Crystal, Space group, Case, Theory, Result
Sn3HfO8, Cmmm, -, HISS+SOC, calculated band gap E_g 5.1 eV
Al2Se5, C2/m, -1% [010] uniaxial strain, SevenNet-0+D3(BJ) (machine-learned potential), lowest zone-center optical phonon frequency (negative if imaginary) -110.2 1/cm
Nb4Si3GeTe4, I-42m, -, HSE06+D3(BJ), "near-Fermi-level density of states (DOS, window half-width ≈ 0.4 eV) 0.361 states/eV per atom"
Au4GeBi2S, I4/mmm, -, HISS, calculated band gap E_g 0.0 eV